Calculated properties

We ran DFT-PBEsol on the (001) face of CoReSi2 in P21 (film 14.0 angstroms in thickness) and found that its surface formation energy is 2.7 J m-2.
When the (11-20) face of Zn3MgS2Te2 in P3m1 (film 6.3 angstroms in thickness) is calculated with DFT-PBE, the surface formation energy is 0.3 J m-2.
We ran DFT-PBEsol on the (001) face of delta′-dititanium nitride (film 11.0 angstroms in thickness) and found that its surface formation energy is 2.1 J m-2.
When the (11-20) face of Ge4Si3C in R3m (film 9.4 angstroms in thickness) is calculated with DFT (LDA) (remark: doubtful: it includes the strain energy of another functional's geometry), the surface formation energy is 0.9 J m-2.